| Crystal | Space group | Functional | Remark | Magnetization M [Bohr magnetons per atom] |
|---|---|---|---|---|
| CoZr$_4$N$_4$ | P4/nmm, #129 | DFT-r2SCAN | the magnetic order is undecided | 0.2 |
| Rb$_3$NiCl$_5$ | C2/m, #12 | r²SCAN+U | - | 0.0 |
| ScPtSi | I4$_1$md, #109 | DFT-r2SCAN | - | 0.0 |
| BiPdO2Br | Cmcm | r²SCANh | - | 0.0 |
| Zr$_2$Pt$_3$Al | R-3m, #166 | DFT-r2SCAN | - | 0.2 |
| Cu$_3$CdTi$_4$O$_{12}$ | Im-3, #204 | DFT-r2SCAN | - | 0.0 |
| GdRh4Pb | F-43m | DFT-r2SCAN | - | 1.1 |
| Li2CuP | P63/mmc | HSEsol | - | 0.0 |
| MnMoO4 | I41/a | PBE+U | - | 0.0 |
| HfNbTe | P4/nmm, #129 | DFT-PBE | - | 0.0 |
| Mn5Ge3C | P63/mcm | DFT-PBE | - | 1.1 |
| Ta$_2$Re$_2$Co$_3$ | P6/mmm, #191 | DFT-r2SCAN | - | 0.0 |
| ZnVF$_4$ | I4$_1$md, #109 | DFT-r2SCAN | - | 0.0 |
| LiAlTiO$_4$ | Imma, #74 | DFT-r2SCAN | - | 0.0 |
| Mg3SbAs | P3m1 | r²SCAN+rVV10 | - | 0.0 |
| Sc$_2$O$_2$ClF | Pmmn, #59 | HSE06+D3 | - | 0.0 |